bare α-Al2O3(0001), F atom (bonded to C, and to Al of the surface) of intact adsorbed hexafluorobutadiene, coverage 0.73 per nm² by HSE06 ΔSCF on r²SCAN+rVV10 geometries (remark: not checked against measurements) -> core-level F 1s binding-energy shift (relative to F bonded to C in gaseous C4F6, 1.35 Å from its heavy neighbour) -0.40 eV
clean m-HfO2(-111), F atom (bonded to 2 Hf of the surface) of the adsorbed product of the step MoF6 → MoF5* + F*, adsorption density 0.76 nm⁻² by r²SCAN ΔSCF on r²SCAN+rVV10 geometries (remark: not checked against measurements; the product may have lower forms) -> core-level F 1s binding-energy shift (relative to F bonded to Mo in gaseous MoF6) -2.86 eV, initial-state part of the F 1s shift (relative to F bonded to Mo in gaseous MoF6) -1.90 eV, final-state (screening) part of the F 1s shift (relative to F bonded to Mo in gaseous MoF6) -0.96 eV
amorphous SiO2 with 4.1 Si-CH3 groups/nm², F atom (in C4F5; bonded to C; F-C 1.36 Å; one of 4 alike) of reacted hexafluorobutadiene (split into C5H3F5 (with CH3 from the slab, with no bond to the surface) and F (on Si)), adsorption density 0.69 nm⁻² by PBEsol ΔSCF on r²SCAN+rVV10 geometries (remark: not checked against measurements; one small patch, and a learned potential made the glass; other products may be lower) -> core-level F 1s binding-energy shift (relative to F bonded to C in gaseous C4F6, 1.31 Å from its heavy neighbour) -2.61 eV
Ru(0001) with 1 ML of H in fcc sites, F atom (in C4HF6; bonded to C; F-C 1.34 Å; one of 4 alike) of reacted hexafluorobutadiene (turned into C4HF6 (with H from the slab, on Ru)), adsorption density 0.99 nm⁻² by RPBE ΔSCF on r²SCAN+rVV10 geometries (remark: not checked against measurements; other products may be lower) -> core-level F 1s binding-energy shift (relative to F bonded to C in gaseous C4F6, 1.31 Å from its heavy neighbour, after adding the adsorbate-free surface's work function) -2.78 eV
2×1-reconstructed Si(100) slab with both atoms of every dimer singly Cl-terminated, F atom (bonded to Si of the surface; F-surface Si 1.65 Å) of reacted NF3 (split into N (on Si) and 3 × F (on Si)), adsorption density 0.85 nm⁻² by HSE06 ΔSCF on r²SCAN+rVV10 geometries (remark: not checked against measurements; other products may be lower) -> core-level F 1s binding-energy shift (relative to F bonded to N in gaseous NF3) -3.52 eV